At the DFT (PBEsol) level, La2ScAlO6 in R-3 shows a harmonic mean of the directional hole effective masses of 0.980 m0.